Computed values

compound; system; theory; remark; only stable charge state [e]
wurtzite GaN; In-for-Ga substitution paired with an Al-for-Ga substitution (In_Ga–Al_Ga); HSE06 hybrid DFT; shallow levels aren't counted; 0
zinc-blende GaAs; Mg-for-Ga substitution (Mg_Ga); HSE06 hybrid DFT; shallow levels aren't counted; -1